[PBEsol on rescaled r²SCAN geometries] zirconium trialuminide (Al3Zr) [I4/mmm], isolated 0.71 nm thick (110) slab, D023 structure, 5 atomic layers, both faces Al-terminated (remark: this method missed its lab check on elements' work functions): work function = 4.12 eV
[RPBE on rescaled r²SCAN geometries] molybdenum phosphide (MoP) [P-6m2], isolated 1.11 nm thick (0001) slab, 7 atomic layers, both faces Mo-terminated, with 5.5 Cl atoms/nm² adsorbed in an ordered layer on the top face (remark: this method missed its lab check on elements' work functions): work function (mean of the top and bottom faces) = 4.12 eV
[RPBE on rescaled PBEsol geometries] nickel (Ni) [Fm-3m], isolated 2.94 nm thick (100) slab, 17 atomic layers (remark: this method missed its lab check on elements' work functions): work function = 4.72 eV
[r²SCAN+rVV10] initially bare cubic TaN(100), after replacing 10.4 N per nm² by 2 O each, 0.77 nm² cell (remark: a rebuilt layer, which a real surface needn't reach; r2SCAN+rVV10's magnetism here may be an artefact; the slab may be too thin; the starting surface has a lower form): work function = 5.37 eV, change in work function from the unmodified surface = 2.24 eV
[RPBE//r²SCAN+rVV10] ruthenium (10-10) surface, bare before adsorption, with 8.7 × 10¹⁴ N atoms/cm² adsorbed, 0.92 nm² cell (remark: r2SCAN+rVV10 missed its lab check on level shifts; r2SCAN+rVV10's magnetism here may be an artefact): work function = 5.57 eV, change in work function from the unmodified surface = 1.00 eV
[rev-vdW-DF2//r²SCAN+rVV10] niobium (110) surface, bare before adsorption, with 4.3 × 10¹⁴ H atoms/cm² adsorbed, 0.92 nm² cell (remark: r2SCAN+rVV10 missed its lab check on level shifts): work function = 4.64 eV, change in work function from the unmodified surface = -0.08 eV
[DFT-r2SCAN] hafnium disilicide (HfSi2) [Cmcm], isolated 1.18 nm thick (110) slab, 20 atomic layers, both faces Si-terminated and cut 0.38 Å above the next Si layer (remark: this method missed its lab check on elements' work functions): work function = 4.97 eV
[PBEsol on rescaled r²SCAN geometries] zirconium disilicide (ZrSi2) [Cmcm], isolated 2.48 nm thick (010) slab, 16 atomic layers, both faces Si-terminated and cut 2.14 Å above the next Zr layer (remark: this method missed its lab check on elements' work functions): work function = 5.30 eV